silicon carbide (SiC) in P63mc, Na interstitial at a threading edge dislocation, 4H form, slip vector 1/3⟨11-20⟩ on (1-100), line sense along [0001], best core structure found by energy, defect repeat distance along the line 10.1 Å by r2SCAN meta-GGA => nearest-neighbour distance of Na in the bulk, charge state +1 2.09 angstrom, q_Löwdin(Na), bulk, defect charge +1 0.82 e
amorphous oxide of In and Zn in the atomic ratio 2:1, In atom (with a share of the trapped electrons; neighbours O at 2.20, 2.22, 2.23 and 2.40 Å; nearest metal In at 2.94 Å; 3.37 Å from the defect) at interstitial H (charge -1; as a hydroxyl; nearest metals In at 2.4 Å, In at 2.7 Å, In at 2.7 Å, In at 3.3 Å and In at 3.4 Å) by HSE06 ΔSCF on r²SCAN geometries (remark: not checked against measurements; a learned potential made the glass; it may ionize in a larger cell; metals trap two of the electrons, and in HSE06 such forms are almost never as stable as charge +1; without the cell's charged background, about 0.2 eV higher per unit of positive charge) => In 3d BE shift vs. mean In BE of the defect-free film -0.39 eV
sublimation Mg4(OiPr)4(Me)4(s) → Mg4(OiPr)4(Me)4(g), molecular solid, space group: P2/c, formula units per primitive cell: 2 by PBE0-D4//rev-vdW-DF2 (remark: the same calculation in rev-vdW-DF2 missed its lab check on differences between like compounds) => magnitude of the static lattice energy (vibrations neglected) 120.6 kJ/mol, molar sublimation enthalpy Δ_subH_m(298 K) 118.1 kJ/mol, D4 dispersion contribution to the static sublimation energy 127.3 kJ/mol
BN in F-43m, no. 216, boron-site copper, net spin moment: 2 μB for charge 0, 1 μB for charge -1, metastable defect configuration for charge 0 by DD-r²SCAN (remark: such values missed their lab check) => E_em for electron capture at q = 0 (vertical, if radiative) 4.01 eV, vertical photoionization energy for electron emission from charge state -1 4.86 eV, vertical transition energy for radiative hole capture, initial charge state -1 1.82 eV, optical ionization energy (vertical) for hole detrapping from charge 0 2.67 eV
beta-gallium(III) oxide in C2/m, V(O)–Be(Ga) complex, charge state +1, O site with 3 Ga neighbours at 1.84–1.94 Å and Ga site with 4 O neighbours at 1.84–1.87 Å by r2SCAN meta-GGA => average net Bader charge of 2 oxygen atoms at a distance of 3.8 Å from the defect centre -1.30 e, Bader charge on a single O atom at 3.9 Å from the defect centre -1.31 e, average net Bader charge of 2 oxygen atoms at a distance of 4.0 Å from the defect centre -1.30 e, average net Bader charge of 2 oxygen atoms at a distance of 4.9 Å from the defect centre -1.31 e
aqueous cleavage of the Si-N bond of Si(OSi(OH)3)(OH)2-NHSiH3 (a cluster model of nitride with silica on it) by F⁻ with NH4⁺, associative reaction path, 1 M etchant as a preformed complex, 3 added explicit waters by PBE0-D3(BJ)/SMD//B3LYP-D4 (remark: this method missed its lab check) => Gibbs energy change ΔG for forming the prereaction complex from the separated reactants at 25 °C -5.6 kJ/mol, activation free energy from the separated reactants to the first transition state (Si–F bond formation) at 25 °C 41.4 kJ/mol, G(first intermediate, adduct) − G(separated reactants) at 25 °C 12.4 kJ/mol, free energy of the hydrogen-transfer transition state TS2 with respect to the isolated reactants at 25 °C 31.5 kJ/mol, Gibbs energy ΔG of the 2nd intermediate (addition complex) relative to the infinitely separated reactants at 25 °C 10.2 kJ/mol, G(INT3, adduct) − G(separated reactants) at 25 °C 24.3 kJ/mol
(0001)-oriented β-Si3N4 with 6.0 NH2 and 6.0 NH surface species per nm², band of the free N-H stretch of hydrogen-bonded NH2 bonded to Si (the higher in wavenumber of 2 such; one mode per cell) at the reacting site after the step N-HfCl(NH2)2* + NH3 → N-Hf(NH2)3* + HCl (earlier: HfCl4 binds at N-H and loses Cl as HCl, then NH3 replaces the grafted group's Cl with NH2, releasing HCl (twice)), supercell cross-section 1.5 nm² by r²SCAN+rVV10 (remark: the product may have lower forms) => avg. bond length (stretching bonds) 1.011 angstrom, longitudinal interatomic force constant (Cartesian IFC) of the bond 42.1 eV/Å²
amorphous multicomponent oxide with In, Ga and Zn cations in a mole ratio of 5:1:6, Zn atom (bonded to 4 O; 3.66 Å from the defect) at interstitial H (charge -1; as a hydroxyl; nearest metals Zn at 2.5 Å, Zn at 2.6 Å, Ga at 2.6 Å, Zn at 2.7 Å and Zn at 3.0 Å) by r2SCAN meta-GGA (remark: such values missed their lab check; a learned potential made the glass; it may ionize in a larger cell; metals trap two of the electrons, and in HSE06 such forms are almost never as stable as charge +1; includes a lasting rearrangement of the glass) => ⁶⁷Zn quadrupolar coupling constant C_Q 24.8 MHz, asymmetry parameter η of the electric field gradient tensor 0.68
amorphous multicomponent oxide with In, Ga and Zn cations in a mole ratio of 3:1:2, O atom (bonded to 1 In and 2 Ga; 2.65 Å from the defect) at an O vacancy holding one H (charge -1; as H on metal; the missing O was bonded to 1 In and 2 Zn; nearest metals Zn at 1.8 Å, In at 1.9 Å, Zn at 1.9 Å, In at 3.1 Å and Ga at 3.5 Å) by r2SCAN meta-GGA (remark: such values missed their lab check; a learned potential made the glass; it may ionize in a larger cell; metals trap two of the electrons, and in HSE06 such forms are almost never as stable as charge +1) => nuclear quadrupole coupling constant C_Q of ¹⁷O 4.65 MHz, asymmetry parameter η of the electric field gradient tensor 0.65
sapphire (aluminum oxide), La(Al)–Ga(Al) complex, global-minimum configuration found for each charge state by r2SCAN meta-GGA (remark: not checked against measurements) => relaxation volume for q = +1, E_F at the VBM 21.0 Å³, V_rel (q = +1, E_F = CBM) 28.9 Å³
amorphous HfO2 with 6.7 OH per nm², C atom (bonded to 3 H and N; one of 8 alike) of intact adsorbed Mo(NMe2)4, coverage 0.84 per nm² by HSE06 ΔSCF on r²SCAN+rVV10 geometries (remark: its lab check passed, but had no case like this; one small patch, and a learned potential made the glass; a lower magnetic state wasn't used; at best metastable, as a reacted form is lower) => C 1s core ionization energy (relative to the vacuum level of the surface with no adsorbate, calibrated using one experimental peak) 289.99 eV
CF2 on α-quartz SiO2(0001) with 9.7 F per nm², molecular adsorption, coverage 0.70 nm⁻² by r²SCAN+rVV10 (remark: at best metastable, as a reacted form is lower in r2SCAN+rVV10) => shortest nonbonded distance from C of the adsorbed species to Si of the substrate surface 3.15 angstrom, largest Δr(C–F) upon adsorption -0.005 angstrom
the reaction ScCp3(g) + SiH4(g) → ScSi(s) + 3 CpH(g) + 1/2 H2(g) by ωB97M(2) with measured sublimation enthalpies and rev-vdW-DF2's formation energy of the solid (remark: the same calculation in ωB97M-V missed its lab check) => Δ_rH(298 K) 1.61 eV
Si on Hf's site near the interface of monoclinic HfO2(001) on amorphous SiO2, 3.9 Å from interface 1 on the m-HfO2 side, 7-fold O-coordinated site by TASK (remark: one site in one model; the same calculation in HSE06 missed its lab check) => E_t − E_V (0/-2, m-HfO2) 4.83 eV
zinc-blende GaAs in F-43m, Ta on Ga's site, net spin 1 μB at charge +1 and 2 μB at charge 0 by HISS (remark: such values missed their lab check) => E_em for electron capture at q = +1 (vertical, if radiative) 0.98 eV, vertical photoionization energy for electron emission from charge state 0 1.20 eV, vertical transition energy for radiative hole capture, initial charge state 0 0.52 eV, optical ionization energy (vertical) for hole detrapping from charge +1 0.73 eV
rutile GeO2 in P42/mnm, As on Ge's site, charge 0, spin 1/2, about D2h symmetry, nucleus: O with 3 Ge at 1.87 to 1.91 Å, 4.42 Å from the atom with the most spin, mean of 8 alike by HSE06 hybrid DFT (remark: this charge is never the stable one) => a_iso(¹⁷O) -7.57 MHz, ¹⁷O dipolar hyperfine coupling T (A∥ = a_iso + 2T) -0.84 MHz, C_Q(¹⁷O) 8.03 MHz, η_Q 0.09, ∫(ρ↑ − ρ↓) dV over the atom's Voronoi cell 0.005 electrons, s-orbital spin population in the atom's PAW sphere 0.001 electrons
diamond-cubic germanium in Fd-3m, C(Ge)–C(Ge) complex, total spin moment of 1 μB in the -1 charge state and 0 μB in the -2 charge state by HSE06 + one-dimensional multiphonon theory (remark: the spin is unsure; the pair isn't bound at some charges; such values missed their lab check badly, and real capture can be far faster) => direct nonradiative multiphonon electron capture cross section at T = 300 K, initial charge state -1 1.3e-15 cm², direct nonradiative multiphonon electron capture cross section at T = 150 K, initial charge state -1 1.2e-15 cm², direct nonradiative multiphonon electron capture cross section at T = 450 K, initial charge state -1 1.2e-15 cm², C_n (300 K, direct multiphonon capture, defect charge q = -1 before capture) 3.3e-08 cm³/s, activation energy of the electron capture cross-section near 300 K, charge state -1 0.00 eV
the reaction CH2CH(CH)O* → CHCH(CH)O* + H* on Rh(100) by optB88-vdW//rev-vdW-DF2 (remark: the same calculation in rev-vdW-DF2 missed its lab check) => energy barrier for the surface reaction from the adsorbed initial state 0.74 eV
Lu2Ni2In in Cmmm, a < b setting by RPBE + Boltzmann transport (remark: the same calculation in r2SCAN missed its lab check) => electrical resistivity due to phonon scattering at 295 K, current along a 11.2 micro-ohm cm, phonon-limited electrical resistivity along b at 295 K 31.8 micro-ohm cm, electrical resistivity due to phonon scattering at 295 K, current along c 13.2 micro-ohm cm, direction-averaged phonon-limited resistivity at 295 K 15.3 micro-ohm cm
HfO2 (polar orthorhombic Pca2₁) doped with Sc on 6.25% of the cation sublattice and charge-balanced by vacancies on 1.56% of O sites, (111) thin film, in-plane biaxial strain +1%, one Hf30Sc2O63 quasirandom supercell, homogeneous ferroelectric switching with the path passing through the tetragonal polymorph by r²SCAN+rVV10 (remark: this method missed its lab check; the tetragonal structure is distorted; real films switch at far lower fields) => intrinsic switching field from the maximum slope of the energy path, forward 15.5 MV/cm, ideal coercive field from the steepest point of the switching energy profile, backward 14.6 MV/cm
isolated Mn adatom on Au(111) under 3% biaxial tensile strain by r²SCAN+rVV10 => energy change upon incorporation by exchange with a surface atom -0.547 eV
polar orthorhombic (Pca21) ZrO2 with Sr on 3.12% of the cation sites and W on 3.12% of the cation sites, stress-free, one quasi-random Zr30SrWO64 cell, lowest unconstrained path found for polarization reversal in 32 formula units by HSE06 on r²SCAN+rVV10 geometries => calculated energy band gap (at the transition state) 4.39 eV
fluorinated bixbyite Y2O3(111) with 3.1 F/nm², reaction Y(OCH3)2* + F* + CH3OH(g) → Y(OCH3)3* + HF(g) at a top Y atom (originally bonded to 3 O and 3 F), 1.94 nm^2 surface supercell by r²SCAN+rVV10 (remark: not checked against measurements) => ligand uptake energy (negative = exothermic) 0.59 eV
gaseous CrO2Me2, name: dimethyldioxochromium by binary-encounter-Bethe (BEB) theory on Hartree-Fock orbitals with an ωB97M-V threshold (remark: not checked against measurements; its ionization threshold is unsure) => electron-impact ionization rate constant (Maxwellian EEDF, T_e = 2 eV) 9.5e-17 m³/s, electron-impact ionization rate constant (Maxwellian EEDF, T_e = 3 eV) 1.1e-15 m³/s